{"formula": "KV3Sb5", "sg": "P6/mmm", "case": "As substituting for Sb (3-fold site), 1 in 15", "xc": "hybrid DFT (HSE06)", "near-Fermi-level density of states (DOS, window half-width ≈ 0.4 eV) [states/eV per atom]": 0.453}
{"formula": "PuSb2", "sg": "Cmce", "case": "(110) surface, 4.3 Å film", "xc": "optPBE-vdW", "total magnetic moment per atom [μB/atom]": 1.67}
{"formula": "Sc2Zn3Si", "sg": "Fmmm", "case": "neutral Sc vacancy (next to 2 Sc, 4 Si and 8 Zn), 36-atom cell, from the pure elements", "xc": "DFT (PBEsol)", "formation energy [eV]": 2.76}
{"formula": "B4CO4", "sg": "I-4, tetragonal", "case": "(1 1 0) surface, d_slab = 12.1 Å", "xc": "HISS", "E_vac − E_VBM [eV]": 8.58}